Calculated properties

With BLYP, we obtain for Li6P2Te7Se [Pm] (remark: doubtful: the cell and its end members may not have kept one structure) an energy of mixing from Li3PSe4 and Li3PTe4 in the Pmn21 structure of 2.156 meV/atom.